Simulation summary

Crystal	Symmetry	Theory	Remark	Energy of mixing from RbLiO and NaLiO in the Pnma structure [meV/atom]
ordered Rb$_{0.5}$Na$_{0.5}$LiO	Pmn2$_1$, No. 31	r²SCAN	doubtful: it includes the strain energy of another functional's geometry	62.05